First-principles data

| Crystal | Symmetry | System | Functional | Average volume per atom [Å³/atom] |
|---|---|---|---|---|
| Li5Ni | P-62m | - | PBEsol | 15.1 |
| ZrTiAg | I4mm, no. 107 | uniaxially strained by +1% along [100] | r2SCAN+D3(BJ) | 18.8 |
| B2 AlIr | Pm-3m | - | LDA | 13.1 |
| Hf3Se4Te2 | C2/m, no. 12 | (100) biaxial strain, ε = -3% | HSE06+D3(BJ) | 24.6 |